Calculations on Sc2NH2 [P-3m1] with DFT-PBEsol yield a logarithmic mean energy of the phonons that couple of 44.9 meV and a product of λ and the phonons' mean square energy of 1220 meV².

Calculations on tetragonal CaIr2SiP [I4mm, tetragonal] with DFT-PBEsol yield a logarithmic mean energy of the phonons that couple of 23.6 meV and a product of λ and the phonons' mean square energy of 245 meV².

Calculations on cubic PdCuBe2 [Fm-3m, cubic] with DFT-PBEsol yield a logarithmic mean energy of the phonons that couple of 18.7 meV, a London penetration depth without defects of 27 nm, a coherence length without defects of 1065 nm and a product of λ and the phonons' mean square energy of 407 meV².

With DFT-PBEsol, we obtain for tetragonal Ti2Ru [I4/mmm, tetragonal] a logarithmic mean energy of the phonons that couple of 24.2 meV, a London penetration depth without defects of 50 nm, a coherence length without defects of 769 nm and a product of λ and the phonons' mean square energy of 279 meV².

With DFT-PBEsol, we obtain for orthorhombic SrNiSn2 [Cmcm, orthorhombic] a logarithmic mean energy of the phonons that couple of 9.1 meV, a London penetration depth without defects of 53 nm, a coherence length without defects of 1636 nm and a product of λ and the phonons' mean square energy of 67 meV².

Calculations on orthorhombic ScZrSi2 [Amm2, orthorhombic] with DFT-PBEsol yield a logarithmic mean energy of the phonons that couple of 26.5 meV and a product of λ and the phonons' mean square energy of 183 meV².

Calculations on hexagonal BaCu [P6_3/mmc, hexagonal] with DFT-PBEsol yield a logarithmic mean energy of the phonons that couple of 8.3 meV and a product of λ and the phonons' mean square energy of 20 meV².

Calculations on tetragonal CoCuBe2 [P4/mmm, tetragonal] with DFT-PBEsol yield a logarithmic mean energy of the phonons that couple of 32.3 meV and a product of λ and the phonons' mean square energy of 317 meV².

With DFT-PBEsol, we obtain for LaPd2B2C [I4/mmm] a logarithmic mean energy of the phonons that couple of 20.9 meV, a London penetration depth without defects of 49 nm, a coherence length without defects of 611 nm, a spread of the superconducting gap over the Fermi surface of 91 % and a product of λ and the phonons' mean square energy of 547 meV².

Calculations on hexagonal Ti2CP [P6_3/mmc, hexagonal] with DFT-PBEsol yield a logarithmic mean energy of the phonons that couple of 34.5 meV, a London penetration depth without defects of 61 nm, a coherence length without defects of 34 nm, a spread of the superconducting gap over the Fermi surface of 56 % and a product of λ and the phonons' mean square energy of 1225 meV².

With DFT-PBEsol, we obtain for cubic ReBe4Si [F-43m, cubic] a logarithmic mean energy of the phonons that couple of 28.8 meV, a London penetration depth without defects of 52 nm, a coherence length without defects of 61 nm, a spread of the superconducting gap over the Fermi surface of 56 % and a product of λ and the phonons' mean square energy of 1220 meV².

Calculations on PdH [Fm-3m] with DFT-PBEsol yield a logarithmic mean energy of the phonons that couple of 23.0 meV, a London penetration depth without defects of 49 nm, a coherence length without defects of 8 nm, a spread of the superconducting gap over the Fermi surface of 36 % and a product of λ and the phonons' mean square energy of 1747 meV².

With DFT-PBEsol, we obtain for tetragonal Zr2MoPd [P4/mmm, tetragonal] a logarithmic mean energy of the phonons that couple of 15.5 meV, a London penetration depth without defects of 55 nm, a coherence length without defects of 963 nm and a product of λ and the phonons' mean square energy of 141 meV².

Calculations on cubic Zr3InH [Pm-3m, cubic] with DFT-PBEsol yield a logarithmic mean energy of the phonons that couple of 15.9 meV, a London penetration depth without defects of 64 nm, a coherence length without defects of 109 nm, a spread of the superconducting gap over the Fermi surface of 25 % and a product of λ and the phonons' mean square energy of 316 meV².

Calculations on tetragonal RaBaSb [I4/mmm, tetragonal] with DFT-PBEsol yield a logarithmic mean energy of the phonons that couple of 6.0 meV, a London penetration depth without defects of 115 nm, a coherence length without defects of 291 nm, a spread of the superconducting gap over the Fermi surface of 121 % and a product of λ and the phonons' mean square energy of 28 meV².

Calculations on tetragonal PtTl2 [I4/mcm, tetragonal] with DFT-PBEsol yield a logarithmic mean energy of the phonons that couple of 6.2 meV, a London penetration depth without defects of 48 nm, a coherence length without defects of 573 nm, a spread of the superconducting gap over the Fermi surface of 36 % and a product of λ and the phonons' mean square energy of 33 meV².

With DFT-PBEsol, we obtain for NaPb6Sn [P4/mmm] a logarithmic mean energy of the phonons that couple of 5.8 meV, a London penetration depth without defects of 51 nm, a coherence length without defects of 164 nm, a spread of the superconducting gap over the Fermi surface of 28 % and a product of λ and the phonons' mean square energy of 41 meV².

Calculations on rhombohedral ScZrBeAl3 [R-3m, rhombohedral] with DFT-PBEsol yield a logarithmic mean energy of the phonons that couple of 25.8 meV, a London penetration depth without defects of 87 nm, a coherence length without defects of 1096 nm and a product of λ and the phonons' mean square energy of 318 meV².

With DFT-PBEsol, we obtain for tetragonal BaGa2Ge2 [I4/mmm, tetragonal] a logarithmic mean energy of the phonons that couple of 6.6 meV, a London penetration depth without defects of 52 nm, a coherence length without defects of 101 nm, a spread of the superconducting gap over the Fermi surface of 37 % and a product of λ and the phonons' mean square energy of 131 meV².

With DFT-PBEsol, we obtain for cubic NaAg2 [Fd-3m, cubic] a logarithmic mean energy of the phonons that couple of 9.9 meV and a product of λ and the phonons' mean square energy of 28 meV².

With DFT-PBEsol, we obtain for Ti2CN [R-3m] a logarithmic mean energy of the phonons that couple of 44.8 meV, a London penetration depth without defects of 38 nm, a coherence length without defects of 495 nm, a spread of the superconducting gap over the Fermi surface of 56 % and a product of λ and the phonons' mean square energy of 1196 meV².

With DFT-PBEsol, we obtain for cubic LiZn6Al [Fm-3m, cubic] a logarithmic mean energy of the phonons that couple of 13.4 meV, a London penetration depth without defects of 27 nm, a coherence length without defects of 1252 nm and a product of λ and the phonons' mean square energy of 170 meV².

With DFT-PBEsol, we obtain for monoclinic Ca2C [C2/m, monoclinic] a logarithmic mean energy of the phonons that couple of 19.1 meV and a product of λ and the phonons' mean square energy of 365 meV².

With DFT-PBEsol, we obtain for tetragonal Ni2PtSi [I4/mcm, tetragonal] a logarithmic mean energy of the phonons that couple of 17.5 meV and a product of λ and the phonons' mean square energy of 41 meV².

With DFT-PBEsol, we obtain for hexagonal NbS [P-6m2, hexagonal] a logarithmic mean energy of the phonons that couple of 24.4 meV, a London penetration depth without defects of 39 nm, a coherence length without defects of 176 nm, a spread of the superconducting gap over the Fermi surface of 76 % and a product of λ and the phonons' mean square energy of 468 meV².

Calculations on tetragonal Ti2Os [I4/mmm, tetragonal] with DFT-PBEsol yield a logarithmic mean energy of the phonons that couple of 24.2 meV, a London penetration depth without defects of 51 nm, a coherence length without defects of 462 nm and a product of λ and the phonons' mean square energy of 309 meV².

With DFT-PBEsol, we obtain for trigonal Li2IrGa3 [P-3m1, trigonal] a logarithmic mean energy of the phonons that couple of 8.7 meV, a London penetration depth without defects of 54 nm, a coherence length without defects of 98 nm, a spread of the superconducting gap over the Fermi surface of 34 %, a product of λ and the phonons' mean square energy of 175 meV² and a thermodynamic critical field at 0 K of 47 mT.

With DFT-PBEsol, we obtain for theta-CuGa2 a logarithmic mean energy of the phonons that couple of 13.4 meV, a London penetration depth without defects of 29 nm, a coherence length without defects of 9912 nm and a product of λ and the phonons' mean square energy of 97 meV².

Calculations on hexagonal ThCuTl [P6_3mc, hexagonal] with DFT-PBEsol yield a logarithmic mean energy of the phonons that couple of 9.3 meV and a product of λ and the phonons' mean square energy of 34 meV².

Calculations on Heusler ScPd2Al [Fm-3m] with DFT-PBEsol yield a logarithmic mean energy of the phonons that couple of 9.2 meV, a London penetration depth without defects of 42 nm, a coherence length without defects of 767 nm, a spread of the superconducting gap over the Fermi surface of 114 % and a product of λ and the phonons' mean square energy of 100 meV².

Calculations on hexagonal CaAlSi [P6_3/mmc, hexagonal] with DFT-PBEsol yield a logarithmic mean energy of the phonons that couple of 12.7 meV, a London penetration depth without defects of 59 nm, a coherence length without defects of 149 nm, a spread of the superconducting gap over the Fermi surface of 84 % and a product of λ and the phonons' mean square energy of 210 meV².

Calculations on delta′-NbN [P6_3/mmc, hexagonal] with DFT-PBEsol yield a logarithmic mean energy of the phonons that couple of 32.2 meV and a product of λ and the phonons' mean square energy of 319 meV².